Computed values

At the hybrid DFT (HSE06) level, GaVO4 [P-1] shows a calculated E_g (direct) of 3.52 eV.
At the DFT (r2SCAN) level, tetragonal Be2 Si1 W5 [No. 140] shows a bulk modulus of 286 GPa.